According to r²SCAN, LaZrCo2Ge2 (P-3m1) has a density of 7.419 g/cm³, a mean distance to the nearest neighbour of 2.590 Å, a lattice constant a of 4.213 Å, a lattice constant c of 7.181 Å and a mean distance from the Co site to its 7 nearest neighbours of 2.546 Å.
At the r²SCAN level, MgPt2In (P4/mmm) (same cell size and shape as MgNi2In) shows a resistivity times mean free path, ρλ (in the basal plane) of 8.155 10⁻¹⁶ Ω m² and a resistivity times mean free path, ρλ (along c) of 8.500 10⁻¹⁶ Ω m².
At the HSE06 level, BaNiZnCl6 (P312) shows a formation energy of -1.73 eV/atom.
According to LDA, TaW (P21/m) has a volume of 16.2 Å³/atom.
At the PBEsol+DMFT level, Sc2TiSe4 (Cmmm) (same cell size and shape as Sc2HfSe4) shows a largest lasting moment of a d shell in the paramagnet of 0.881 μB, a largest instantaneous moment of a d shell of 1.682 μB and a mass enhancement of the quasiparticles of 1.805.
At the HSE06+D3(BJ) level, BiInSb2S6 (R3m) shows a calculated smallest direct gap of 0.968 eV.
According to HSE06, BaAgGa3 (I-4m2) has a calculated band gap of 0.00 eV.
At the HSE06 level, ordered PbS0.75Se0.25 (P4/mmm) (same cell size and shape as Ca4S3Se) shows a calculated band gap of 0.16 eV.